First-principles data

gallium zinc oxide (amorphous, 1 Ga per 1 Zn), O atom (bonded to 3 Zn; 2.51 Å from the defect) at an O vacancy holding one H (charge -1; as H on metal; the missing O was bonded to 1 Ga and 3 Zn; nearest metals Ga at 1.5 Å, Zn at 1.7 Å, Zn at 1.8 Å, Zn at 2.0 Å and Ga at 3.3 Å) / r2SCAN (remark: not checked against measurements; a learned potential made the glass; metals trap two of the electrons, and in HSE06 such forms are almost never as stable as charge +1; without the cell's charged background, about 0.2 eV higher per unit of positive charge; with the core hole its sign may differ) / initial-state oxygen 1s core-electron binding energy minus its mean value in the film without defects -0.80 eV / defect-induced initial-state shift in the O 1s binding energy of the same atom -0.39 eV
amorphous Ga-Zn oxide (Ga:Zn = 5:1), O atom (bonded to 3 Ga and 1 Zn; 3.50 Å from the defect) at interstitial H (charge +1; as a hydroxyl; nearest metals Zn at 2.4 Å, Ga at 2.6 Å, Ga at 2.6 Å, Zn at 2.8 Å and Zn at 2.8 Å) / r2SCAN (remark: not checked against measurements; a learned potential made the glass; without the cell's charged background, about 0.2 eV higher per unit of positive charge; with the core hole its sign may differ) / initial-state oxygen 1s core-electron binding energy minus its mean value in the film without defects 0.28 eV / defect-induced initial-state shift in the O 1s binding energy of the same atom 0.18 eV
In-Ga-Zn oxide (amorphous, 2:1:2 metal atomic ratio), O atom (bonded to 2 In, 1 Ga and 1 Zn; 3.27 Å from the defect) at an O vacancy (charge +2; the missing O was bonded to 3 In and 1 Zn; nearest metals In at 2.1 Å, Zn at 2.1 Å, In at 2.3 Å, In at 2.7 Å and In at 3.3 Å) / r2SCAN (remark: not checked against measurements; a learned potential made the glass; without the cell's charged background, about 0.2 eV higher per unit of positive charge; with the core hole its sign may differ) / initial-state oxygen 1s core-electron binding energy minus its mean value in the film without defects -0.26 eV / defect-induced initial-state shift in the O 1s binding energy of the same atom -0.20 eV
In-Ga-Zn oxide (amorphous, 2:2:1 metal atomic ratio), O atom (bonded to 2 In and 1 Ga; 2.99 Å from the defect) at interstitial H (charge -1; as H on metal; nearest metals Ga at 1.8 Å, Zn at 1.9 Å, In at 2.0 Å, Ga at 3.3 Å and Zn at 3.7 Å) / r2SCAN (remark: not checked against measurements; a learned potential made the glass; usually not the lowest form at this charge; without the cell's charged background, about 0.2 eV higher per unit of positive charge; with the core hole its sign may differ) / initial-state oxygen 1s core-electron binding energy minus its mean value in the film without defects -0.62 eV / defect-induced initial-state shift in the O 1s binding energy of the same atom -0.10 eV
In-Ga-Zn oxide (amorphous, 3:1:2 metal atomic ratio), O atom (bonded to 3 Ga; 2.92 Å from the defect) at an O vacancy holding two H (charge +2; as one H on metal and a hydroxyl; the missing O was bonded to 2 In and 1 Ga; nearest metals Ga at 1.8 Å, In at 2.2 Å, In at 2.4 Å, Ga at 3.4 Å and Zn at 3.5 Å) / r2SCAN (remark: not checked against measurements; a learned potential made the glass; without the cell's charged background, about 0.2 eV higher per unit of positive charge; with the core hole its sign may differ) / initial-state oxygen 1s core-electron binding energy minus its mean value in the film without defects 0.90 eV / defect-induced initial-state shift in the O 1s binding energy of the same atom 0.09 eV
In-Ga-Zn oxide (amorphous, 1:1:2 metal atomic ratio), O atom (bonded to 1 In, 1 Ga and 2 Zn; 2.93 Å from the defect) at an O vacancy (charge 0; the missing O was bonded to 1 In, 1 Ga and 2 Zn; nearest metals Zn at 1.8 Å, Ga at 2.1 Å, In at 2.5 Å, Zn at 2.6 Å and Zn at 2.9 Å) / r2SCAN (remark: not checked against measurements; a learned potential made the glass; with the core hole its sign may differ) / initial-state oxygen 1s core-electron binding energy minus its mean value in the film without defects 0.02 eV / defect-induced initial-state shift in the O 1s binding energy of the same atom -0.06 eV
amorphous InGaZnO4 (cooled at 3 K/ps), O atom (bonded to 3 In and 1 Ga; to 2 In and 1 Ga without the defect; 2.57 Å from the defect) at interstitial H (charge -1; as a hydroxyl; nearest metals Ga at 2.4 Å, Zn at 2.5 Å, Zn at 2.6 Å, In at 2.7 Å and In at 2.8 Å) / r2SCAN (remark: not checked against measurements; a learned potential made the glass; metals trap two of the electrons, and in HSE06 such forms are almost never as stable as charge +1; includes a lasting rearrangement of the glass; without the cell's charged background, about 0.2 eV higher per unit of positive charge; with the core hole its sign may differ) / initial-state oxygen 1s core-electron binding energy minus its mean value in the film without defects 0.14 eV / defect-induced initial-state shift in the O 1s binding energy of the same atom 0.09 eV
indium zinc oxide (amorphous, 5 In per 1 Zn), O atom (bonded to 4 In; 2.67 Å from the defect) at an O vacancy holding one H (charge +1; as H on metal; the missing O was bonded to 3 In and 1 Zn; nearest metals In at 2.0 Å, Zn at 2.5 Å, In at 2.6 Å, In at 2.8 Å and In at 3.0 Å) / r2SCAN (remark: not checked against measurements; a learned potential made the glass; without the cell's charged background, about 0.2 eV higher per unit of positive charge; with the core hole its sign may differ) / initial-state oxygen 1s core-electron binding energy minus its mean value in the film without defects 0.64 eV / defect-induced initial-state shift in the O 1s binding energy of the same atom 0.03 eV
amorphous In-Ga-Zn oxide (In:Ga:Zn = 2:1:1), O atom (bonded to 2 In and 1 Ga; 3.46 Å from the defect) at an O vacancy (charge 0; the missing O was bonded to 2 In and 1 Ga; nearest metals Ga at 1.6 Å, In at 1.7 Å, In at 2.2 Å, Zn at 3.8 Å and In at 3.9 Å) / r2SCAN (remark: not checked against measurements; a learned potential made the glass; with the core hole its sign may differ) / initial-state oxygen 1s core-electron binding energy minus its mean value in the film without defects 0.04 eV / defect-induced initial-state shift in the O 1s binding energy of the same atom -0.05 eV
In-Ga-Zn oxide (amorphous, 4:2:3 metal atomic ratio), O atom (bonded to 1 In, 2 Ga and 1 Zn; 2.98 Å from the defect) at an O vacancy holding one H (charge -1; as H on metal; the missing O was bonded to 2 In and 1 Ga; nearest metals Ga at 1.7 Å, In at 2.1 Å, Zn at 2.7 Å, In at 3.4 Å and Zn at 3.5 Å) / r2SCAN (remark: not checked against measurements; a learned potential made the glass; it may ionize in a larger cell; metals trap two of the electrons, and in HSE06 such forms are almost never as stable as charge +1; includes a lasting rearrangement of the glass; without the cell's charged background, about 0.2 eV higher per unit of positive charge; with the core hole its sign may differ) / initial-state oxygen 1s core-electron binding energy minus its mean value in the film without defects 0.34 eV / defect-induced initial-state shift in the O 1s binding energy of the same atom 0.02 eV
amorphous Ga2O3, O atom (bonded to 3 Ga; 3.01 Å from the defect) at interstitial H (charge +1; as a hydroxyl; nearest metals Ga at 2.4 Å, Ga at 2.6 Å, Ga at 2.6 Å, Ga at 3.1 Å and Ga at 3.4 Å) / r2SCAN (remark: not checked against measurements; a learned potential made the glass; includes a lasting rearrangement of the glass; without the cell's charged background, about 0.2 eV higher per unit of positive charge; with the core hole its sign may differ) / initial-state oxygen 1s core-electron binding energy minus its mean value in the film without defects 0.46 eV / defect-induced initial-state shift in the O 1s binding energy of the same atom 0.34 eV
indium gallium oxide (amorphous, 1 In per 1 Ga), O atom (bonded to 3 In and 1 Ga; 3.38 Å from the defect) at interstitial H (charge -1; as H on metal; nearest metals Ga at 1.7 Å, In at 2.0 Å, In at 2.7 Å, Ga at 3.0 Å and In at 3.6 Å) / r2SCAN (remark: not checked against measurements; a learned potential made the glass; usually not the lowest form at this charge; without the cell's charged background, about 0.2 eV higher per unit of positive charge; with the core hole its sign may differ) / initial-state oxygen 1s core-electron binding energy minus its mean value in the film without defects 0.14 eV / defect-induced initial-state shift in the O 1s binding energy of the same atom -0.24 eV
In-Ga-Zn oxide (amorphous, 1:3:2 metal atomic ratio), O atom (bonded to 1 Ga and 2 Zn; 2.63 Å from the defect) at interstitial H (charge -1; as H on metal; nearest metals Zn at 1.7 Å, Zn at 1.7 Å, Ga at 2.8 Å, Ga at 3.0 Å and Ga at 3.4 Å) / r2SCAN (remark: not checked against measurements; a learned potential made the glass; usually not the lowest form at this charge; without the cell's charged background, about 0.2 eV higher per unit of positive charge; with the core hole its sign may differ) / initial-state oxygen 1s core-electron binding energy minus its mean value in the film without defects -0.30 eV / defect-induced initial-state shift in the O 1s binding energy of the same atom -0.07 eV
In-Ga-Zn oxide (amorphous, 5:1:3 metal atomic ratio), O atom (bonded to 3 In; 2.97 Å from the defect) at an O vacancy (charge +2; the missing O was bonded to 3 In and 1 Zn; nearest metals In at 2.3 Å, In at 2.3 Å, Zn at 2.6 Å, In at 2.6 Å and In at 3.7 Å) / r2SCAN (remark: not checked against measurements; a learned potential made the glass; without the cell's charged background, about 0.2 eV higher per unit of positive charge; with the core hole its sign may differ) / initial-state oxygen 1s core-electron binding energy minus its mean value in the film without defects -0.42 eV / defect-induced initial-state shift in the O 1s binding energy of the same atom 0.47 eV
In-Ga-Zn oxide (amorphous, 3:2:1 metal atomic ratio), O atom (bonded to 3 In and 1 Ga; 3.29 Å from the defect) at an O vacancy (charge 0; the missing O was bonded to 2 In and 1 Ga; nearest metals In at 1.8 Å, In at 2.3 Å, Ga at 2.6 Å, Ga at 3.0 Å and Ga at 3.3 Å) / r2SCAN (remark: not checked against measurements; a learned potential made the glass; it may ionize in a larger cell; with the core hole its sign may differ) / initial-state oxygen 1s core-electron binding energy minus its mean value in the film without defects 0.02 eV / defect-induced initial-state shift in the O 1s binding energy of the same atom -0.29 eV
amorphous In-Ga-Zn oxide (In:Ga:Zn = 1:1:4), O atom (bonded to 1 In, 1 Ga and 2 Zn; 3.74 Å from the defect) at interstitial H (charge -1; as a hydroxyl; nearest metals Zn at 2.4 Å, Zn at 2.5 Å, Ga at 2.5 Å, Ga at 2.8 Å and In at 3.2 Å) / r2SCAN (remark: not checked against measurements; a learned potential made the glass; it may ionize in a larger cell; metals trap two of the electrons, and in HSE06 such forms are almost never as stable as charge +1; includes a lasting rearrangement of the glass; without the cell's charged background, about 0.2 eV higher per unit of positive charge; with the core hole its sign may differ) / initial-state oxygen 1s core-electron binding energy minus its mean value in the film without defects 0.15 eV / defect-induced initial-state shift in the O 1s binding energy of the same atom 0.04 eV
In-Ga-Zn oxide (amorphous, 10:1:1 metal atomic ratio), O atom (bonded to 3 In and 1 Ga; 2.35 Å from the defect) at an O vacancy (charge 0; the missing O was bonded to 2 In and 1 Ga; nearest metals In at 1.7 Å, In at 1.8 Å, Ga at 2.2 Å, In at 3.6 Å and Zn at 3.8 Å) / r2SCAN (remark: not checked against measurements; a learned potential made the glass; it may ionize in a larger cell; with the core hole its sign may differ) / initial-state oxygen 1s core-electron binding energy minus its mean value in the film without defects 0.19 eV / defect-induced initial-state shift in the O 1s binding energy of the same atom 0.46 eV
In-Ga-Zn oxide (amorphous, 1:2:1 metal atomic ratio), O atom (bonded to 1 In, 1 Ga and 1 Zn; 3.37 Å from the defect) at an O vacancy holding one H (charge -1; as H on metal; the missing O was bonded to 1 In, 2 Ga and 1 Zn; nearest metals Ga at 1.6 Å, In at 1.8 Å, Ga at 2.1 Å, Zn at 2.6 Å and Zn at 3.6 Å) / r2SCAN (remark: not checked against measurements; a learned potential made the glass; metals trap two of the electrons, and in HSE06 such forms are almost never as stable as charge +1; without the cell's charged background, about 0.2 eV higher per unit of positive charge; with the core hole its sign may differ) / initial-state oxygen 1s core-electron binding energy minus its mean value in the film without defects -0.33 eV / defect-induced initial-state shift in the O 1s binding energy of the same atom -0.10 eV
amorphous In2O3, O atom (bonded to 4 In; 3.20 Å from the defect) at an O vacancy holding two H (charge +2; as one H on metal and a hydroxyl; the missing O was bonded to 4 In; nearest metals In at 2.0 Å, In at 2.1 Å, In at 2.7 Å, In at 2.8 Å and In at 3.8 Å) / r2SCAN (remark: not checked against measurements; a learned potential made the glass; without the cell's charged background, about 0.2 eV higher per unit of positive charge; with the core hole its sign may differ) / initial-state oxygen 1s core-electron binding energy minus its mean value in the film without defects 0.92 eV / defect-induced initial-state shift in the O 1s binding energy of the same atom 0.38 eV
In-Ga-Zn oxide (amorphous, 2:1:3 metal atomic ratio), O atom (bonded to 2 In and 2 Zn; 2.66 Å from the defect) at an O vacancy (charge +2; the missing O was bonded to 1 In, 1 Ga and 2 Zn; nearest metals Zn at 2.1 Å, Zn at 2.2 Å, In at 2.4 Å, Ga at 2.5 Å and In at 3.0 Å) / r2SCAN (remark: not checked against measurements; a learned potential made the glass; without the cell's charged background, about 0.2 eV higher per unit of positive charge; with the core hole its sign may differ) / initial-state oxygen 1s core-electron binding energy minus its mean value in the film without defects 0.12 eV / defect-induced initial-state shift in the O 1s binding energy of the same atom 0.33 eV
In-Ga-Zn oxide (amorphous, 5:1:6 metal atomic ratio), O atom (bonded to 2 In and 2 Zn; 3.23 Å from the defect) at an O vacancy (charge +2; the missing O was bonded to 2 In and 2 Zn; nearest metals In at 2.5 Å, Zn at 2.6 Å, Zn at 2.6 Å, Zn at 2.6 Å and In at 2.7 Å) / r2SCAN (remark: not checked against measurements; a learned potential made the glass; without the cell's charged background, about 0.2 eV higher per unit of positive charge; with the core hole its sign may differ) / initial-state oxygen 1s core-electron binding energy minus its mean value in the film without defects 0.37 eV / defect-induced initial-state shift in the O 1s binding energy of the same atom 0.17 eV
gallium zinc oxide (amorphous, 1 Ga per 2 Zn), O atom (bonded to 4 Zn; 3.21 Å from the defect) at interstitial H (charge -1; as a hydroxyl; nearest metals Zn at 2.5 Å, Zn at 2.7 Å, Zn at 2.8 Å, Ga at 2.9 Å and Ga at 3.0 Å) / r2SCAN (remark: not checked against measurements; a learned potential made the glass; it may ionize in a larger cell; metals trap two of the electrons, and in HSE06 such forms are almost never as stable as charge +1; without the cell's charged background, about 0.2 eV higher per unit of positive charge; with the core hole its sign may differ) / initial-state oxygen 1s core-electron binding energy minus its mean value in the film without defects 0.14 eV / defect-induced initial-state shift in the O 1s binding energy of the same atom 0.15 eV
indium zinc oxide (amorphous, 2 In per 1 Zn), O atom (bonded to 3 In; 3.87 Å from the defect) at an O vacancy holding two H (charge 0; as two H on metals; the missing O was bonded to 4 In; nearest metals In at 2.1 Å, In at 2.2 Å, In at 2.7 Å, In at 3.0 Å and In at 3.5 Å) / r2SCAN (remark: not checked against measurements; a learned potential made the glass; the structure isn't a minimum in HSE06; with the core hole its sign may differ) / initial-state oxygen 1s core-electron binding energy minus its mean value in the film without defects -0.34 eV / defect-induced initial-state shift in the O 1s binding energy of the same atom 0.13 eV
In-Ga-Zn oxide (amorphous, 2:3:1 metal atomic ratio), O atom (bonded to 2 In and 1 Ga; 2.86 Å from the defect) at interstitial H (charge +1; as a hydroxyl; nearest metals Ga at 2.6 Å, In at 2.6 Å, Ga at 2.7 Å, In at 2.8 Å and In at 3.0 Å) / r2SCAN (remark: not checked against measurements; a learned potential made the glass; without the cell's charged background, about 0.2 eV higher per unit of positive charge; with the core hole its sign may differ) / initial-state oxygen 1s core-electron binding energy minus its mean value in the film without defects 0.00 eV / defect-induced initial-state shift in the O 1s binding energy of the same atom 0.23 eV
amorphous In-Zn oxide (In:Zn = 1:5), O atom (bonded to 1 In and 3 Zn; 3.64 Å from the defect) at an O vacancy (charge +2; the missing O was bonded to 2 In and 2 Zn; nearest metals In at 1.8 Å, Zn at 2.2 Å, Zn at 2.5 Å, In at 2.9 Å and Zn at 3.2 Å) / r2SCAN (remark: not checked against measurements; a learned potential made the glass; without the cell's charged background, about 0.2 eV higher per unit of positive charge; with the core hole its sign may differ) / initial-state oxygen 1s core-electron binding energy minus its mean value in the film without defects 0.39 eV / defect-induced initial-state shift in the O 1s binding energy of the same atom -0.26 eV
In-Ga-Zn oxide (amorphous, 1:3:6 metal atomic ratio), O atom (bonded to 2 In and 1 Ga; to 2 In, 1 Ga and 1 Zn without the defect; 3.76 Å from the defect) at interstitial H (charge -1; as a hydroxyl; nearest metals Ga at 2.4 Å, Zn at 2.6 Å, In at 2.7 Å, In at 2.7 Å and Zn at 3.0 Å) / r2SCAN (remark: not checked against measurements; a learned potential made the glass; metals trap two of the electrons, and in HSE06 such forms are almost never as stable as charge +1; without the cell's charged background, about 0.2 eV higher per unit of positive charge; with the core hole its sign may differ) / initial-state oxygen 1s core-electron binding energy minus its mean value in the film without defects 0.07 eV / defect-induced initial-state shift in the O 1s binding energy of the same atom 0.02 eV
In-Ga-Zn oxide (amorphous, 1:4:1 metal atomic ratio), O atom (bonded to 2 Ga and 1 Zn; 3.27 Å from the defect) at interstitial H (charge -1; as a hydroxyl; nearest metals Ga at 2.4 Å, In at 2.4 Å, Ga at 2.6 Å, Ga at 2.7 Å and Ga at 3.3 Å) / r2SCAN (remark: not checked against measurements; a learned potential made the glass; metals trap two of the electrons, and in HSE06 such forms are almost never as stable as charge +1; includes a lasting rearrangement of the glass; without the cell's charged background, about 0.2 eV higher per unit of positive charge; with the core hole its sign may differ) / initial-state oxygen 1s core-electron binding energy minus its mean value in the film without defects -0.20 eV / defect-induced initial-state shift in the O 1s binding energy of the same atom -0.26 eV